[r2SCAN+rVV10 with HSE06 band edges] Re(0001)/HfSiO4(100): Schottky barrier to the conduction band = 2.81 eV
[r2SCAN with HSE06 band edges] Pt2Si on Ge(110): Schottky barrier to the conduction band = 0.612 eV, Schottky barrier to the valence band = 0.0407 eV
[r2SCAN+rVV10 with HSE06 band edges] RhSi(110) (P213) contact on KTaO3(110) (Pm-3m) (remark: this method failed a lab check: a barrier's change between two metals on one substrate): Schottky barrier to the conduction band = -0.237 eV, Schottky barrier to the valence band = 3.67 eV
[r2SCAN+rVV10 with HSE06 band edges] V8N(100) (P42/mnm) contact on ZrO2(110) (Fm-3m) (remark: this method failed a lab check: a barrier's change between two metals on one substrate): Schottky barrier to the conduction band = 0.992 eV, Schottky barrier to the valence band = 4.00 eV
[r2SCAN+rVV10 with HSE06 band edges] Al(111) (Fm-3m) contact on C(111) (Fd-3m), fit 4 (remark: this method failed a lab check: a barrier's change between two metals on one substrate): Schottky barrier to the conduction band = 4.12 eV, Schottky barrier to the valence band = 1.18 eV [experiment: Al on C (diamond): Schottky barrier for holes = 0.85 eV (hydrogen-terminated surface)]
[r2SCAN+rVV10 with HSE06 band edges] MoP(10-11) (P-6m2) contact on HgCdO2(11-1) (C2/m) (remark: this method failed a lab check: a barrier's change between two metals on one substrate): Schottky barrier to the conduction band = -0.123 eV, Schottky barrier to the valence band = 1.97 eV
[r2SCAN with HSE06 band edges] Nb on BeTe(001) (remark: this method failed a lab check: a barrier's change between two contacts on one III–V crystal; this method failed a lab check: a barrier's change between two nitrides or other such compounds on Si or Ge): Schottky barrier to the conduction band = 1.90 eV, Schottky barrier to the valence band = 0.505 eV
[r2SCAN+rVV10 with HSE06 band edges] Ta2N(0001) (P-31m) contact on 4H SiC(10-10), fit 2 (remark: this method failed a lab check: a barrier's change between two metals on one substrate): Schottky barrier to the conduction band = 1.33 eV, Schottky barrier to the valence band = 1.81 eV
[r2SCAN+rVV10 with HSE06 band edges] P-6m2 LiPd(10-11) on P-3m1 Rb2PtC2(10-10) (remark: this method failed a lab check: a barrier's change between two metals on one substrate): Schottky barrier to the conduction band = 0.187 eV, Schottky barrier to the valence band = 1.30 eV
[r2SCAN with HSE06 band edges] Cu contact to GaP(100) (remark: this method failed a lab check: a barrier's change between two contacts on one III–V crystal; this method failed a lab check: a barrier's change between two nitrides or other such compounds on Si or Ge): Schottky barrier to the conduction band = 1.19 eV, Schottky barrier to the valence band = 1.04 eV [experiment: Cu on GaP: Schottky barrier for electrons = 1.2 eV (300 K)]
[r2SCAN with hybrid band edges] a-Al0.7La0.3O1.5/GaN (remark: a learned potential made the glass; this method failed a lab check: barrier for electrons): ΔE_c (Al0.7La0.3O1.5 relative to GaN) = 2.44 eV
[r2SCAN+rVV10 with HSE06 band edges] Ti(0001) (P63/mmc) contact on CaI2(0001) (P-3m1), fit 2 (remark: this method failed a lab check: a barrier's change between two metals on one substrate): Schottky barrier to the conduction band = 0.939 eV, Schottky barrier to the valence band = 3.34 eV
[r2SCAN+rVV10 with HSE06 band edges] WC(10-10) (P-6m2) contact on Ge(110) (Fd-3m), fit 4 (remark: this method failed a lab check: a barrier's change between two metals on one substrate): Schottky barrier to the conduction band = 0.208 eV, Schottky barrier to the valence band = 0.463 eV
[r2SCAN+rVV10 with HSE06 band edges] Ti(10-11) (P63/mmc) contact on ThOS(001) (P4/nmm) (remark: this method failed a lab check: a barrier's change between two metals on one substrate): Schottky barrier to the conduction band = -0.373 eV, Schottky barrier to the valence band = 2.22 eV
[r2SCAN+rVV10 with HSE06 band edges] Im-3m V(100) on Fm-3m CaS(100) (remark: this method failed a lab check: a barrier's change between two metals on one substrate): Schottky barrier to the conduction band = 0.272 eV, Schottky barrier to the valence band = 3.12 eV
[r2SCAN+rVV10 with HSE06 band edges] P63/mmc Lu(10-10) on Fm-3m CaS(100) (remark: this method failed a lab check: a barrier's change between two metals on one substrate): Schottky barrier to the conduction band = 0.247 eV, Schottky barrier to the valence band = 3.15 eV
[r2SCAN+rVV10 with HSE06 band edges] YCu5(10-10) (P6/mmm) contact on ZnS(110) (F-43m) (remark: this method failed a lab check: a barrier's change between two metals on one substrate): Schottky barrier to the conduction band = 1.02 eV, Schottky barrier to the valence band = 2.39 eV
[r2SCAN with HSE06 band edges] Tb contact to ZnS(110) (remark: this method failed a lab check: a barrier's change between two contacts on one III–V crystal; this method failed a lab check: a barrier's change between two nitrides or other such compounds on Si or Ge; 4f levels left out): Schottky barrier to the conduction band = 1.14 eV, Schottky barrier to the valence band = 2.21 eV
[r2SCAN+rVV10 with HSE06 band edges] 1L-PbI2 on a NbS2 electrode (remark: this method failed a lab check: a barrier's change between two contacts, against spectra): Schottky barrier to the conduction band = 1.91 eV, Schottky barrier to the valence band = 0.675 eV
[r2SCAN+rVV10 with HSE06 band edges] FeSn2(100) (I4/mcm) contact on ZnO(10-10) (P63mc) (remark: this method failed a lab check: a barrier's change between two metals on one substrate): Schottky barrier to the conduction band = -0.00265 eV, Schottky barrier to the valence band = 2.52 eV
[r2SCAN+rVV10 with HSE06 band edges] Ta(110) on TiO2-ended BaTiO3(001) (cubic perovskite structure): Schottky barrier to the conduction band = 0.0619 eV
[r2SCAN with hybrid band edges] a-Si0.6Al0.4O1.1N0.47/4H-SiC (remark: a learned potential made the glass; this method failed a lab check: barrier for electrons): ΔE_c (Si0.6Al0.4O1.1N0.47 relative to 4H-SiC) = 1.72 eV
[r2SCAN+rVV10 with HSE06 band edges] Ni(001)/SnO2(110): Schottky barrier to the conduction band = -0.0196 eV
[r2SCAN+rVV10 with HSE06 band edges] TiN(100) (Fm-3m) contact on K3Sb(10-11) (P63/mmc) (remark: this method failed a lab check: a barrier's change between two metals on one substrate): Schottky barrier to the conduction band = -0.0411 eV, Schottky barrier to the valence band = 0.910 eV